Simulation summary

Task: estimate the rVV10 result for a Cd atom occupying a Ga lattice site (site 3 of 3) in orthorhombic Ga3AlNAs3 (space group Pmm2) (site fraction 1/12) (remark: doubtful: it includes the strain energy of another functional's geometry).
Answer: ΔE_sub 0.6 eV

Task: estimate the GGA-PBEsol result for monoclinic ordered InP0.25As0.75 (0 1 0) (space group Cm) (10.7 Å thick layer).
Answer: calculated E_g 0.7 eV

Q: What does HSE06 give for Mg3Nb2O7F (space group Cm) (middle pair) (remark: doubtful: it includes the strain energy of another functional's geometry)?
A: The pair binding energy (negative = bound) is -1.332 eV.

Q: What does LAK give for a sheet of NiRe2O8 (space group P-3m1) (2 layers)?
A: The ionisation energy is 8.2 eV.

Task: estimate the r²SCAN result for tetragonal ScZrAl (1 0 0) (space group I4mm) (11.0 Å thick layer).
Answer: average distance from each atom to its closest neighbor 2.914 Å, z_max − z_min of the slab's atomic positions 9.501 Å and minimum atomic pair distance r_min 2.814 Å

Q: What does LDA give for a neutral vacant Sn site in tetragonal MgLaSn (space group I4/mmm) (periodic cell with 30 atoms)?
A: The mean density of states in a window of roughly ±0.4 eV centred on E_F is 0.592 states/eV per atom.

Task: estimate the HSE12 result for tetragonal Cr8N (1 0 0) (space group P42/mnm) (4.1 Å thick layer).
Answer: mean density of states in a window of roughly ±0.2 eV centred on E_F 0.555 states/eV per atom

Task: estimate the r2SCAN+D3(BJ)-ATM result for orthorhombic HfV6Ga6 (space group Immm).
Answer: mean density of states in a window of roughly ±0.4 eV centred on E_F 0.783 states/eV per atom